Calculated properties

gaseous Mo(O)MeCl, name: chloro(methyl)oxomolybdenum by ωB97M-V//ωB97X-D3(BJ) -> ground-state 2S + 1 value 3